DFT results

HSE06+D3 run on K2BaTiO4 in Pnma, no. 62 finished: computed E_gap = 3.78 eV